First-principles data

r2SCAN+rVV10 gives MeNH2 adsorbed on bare monoclinic ZrO2(-111) (associative (non-dissociative) adsorption at 0.75 nm⁻²) a length of the shortest adsorbate-to-surface N-Zr bond of 2.38 angstrom, a shortest donor-H-to-acceptor distance in N-H···O hydrogen bonds from the adsorbate of 1.98 angstrom, a largest Δd(N-H) on adsorption of 0.020 angstrom, a largest Δd(C-N) on adsorption of 0.011 angstrom and a largest Δd(C-H) on adsorption of -0.006 angstrom.